tetragonal BaPd3Ga4 in #123, Pd-site Au (Au_Pd) (8-fold site), 8.33% Au by DFT-r2SCAN -> average DOS within approximately ±0.4 eV of the Fermi level 0.417 states/eV per atom
triclinic Hf4Pt4Zn3Cd in #2 by DFT-PBEsol -> average DOS within approximately ±0.4 eV of the Fermi level 0.415 states/eV per atom, energy relative to the composition-weighted average of HfPtZn and HfPtCd in their Cmcm forms 9.229 meV atom⁻¹
monoclinic Fe5C2 in #15, (001)-oriented surface, 7.3 Å film by DFT-HSE06 -> calculated bandgap energy 0.00 eV
orthorhombic Cd2HgTe3 in #31, (010)-oriented surface, 13.8 Å film by PET-OMat-S (machine-learned potential) -> surface energy σ 0.10 J m⁻²
tetragonal NaMg2AlS4 in #121, neutral Mg on the Na site (Mg_Na), 64-atom cell, from the pure elements by DFT-HSE06 (remark: doubtful: it includes the strain energy of another functional's geometry) -> energy of formation 1.92 eV
orthorhombic Na2PdS2 in #36, Na-site Cd (Cd_Na) (7-fold site), 1 in 12 by AM05 (remark: doubtful: it includes the strain energy of another functional's geometry) -> ΔE_sub 1.62 eV
rhombohedral YAlCO in #166, (11-20)-oriented surface, 8.6 Å film by DFT (LDA) -> ionization potential 3.58 eV
monoclinic Ti2Mo3Si4 in #14, Si-site Al (Al_Si) (next to 4 Mo, 1 Si and 4 Ti), 1 in 16 by DFT-HSE06 -> average DOS within approximately ±0.4 eV of the Fermi level 0.484 states/eV per atom
PtN2 in Pa-3, Bi substituting for Pt, 1 in 8 by DFT-PBEsol -> ΔE_sub 3.51 eV
HfZr2TaS8 in C2/m, P substituting for S (site 3 of 4), 1 in 16 by HSE06+D3(BJ) -> ΔE_sub 2.69 eV
rhombohedral Ru2Co5 in #166 by PET-OMat-S (machine-learned potential) -> lowest zone-centre optic mode frequency (negative when imaginary) 64.01 1/cm
monoclinic Sr4SeSI4 in #12 by GLLB-SC -> calculated bandgap energy 5.26 eV
rhombohedral NaAlPb2O6 in #146, Na-site Li (Li_Na), 1 in 4 by SCAN+rVV10 (remark: doubtful: it includes the strain energy of another functional's geometry) -> ΔE_sub -0.53 eV
tetragonal V2NiCu in #123, (110)-oriented surface, 7.0 Å film by DFT-r2SCAN -> surface energy σ 2.57 J m⁻²
Pd4Au5 in I4/mmm, (100) surface, 17.0 Å film by DFT-HSE06 -> E_vac − E_F 4.90 eV
monoclinic AgAuCuSn in #11, (001)-oriented surface, 10.4 Å film by DFT-HSE06 (remark: doubtful) -> E_vac − E_F 4.59 eV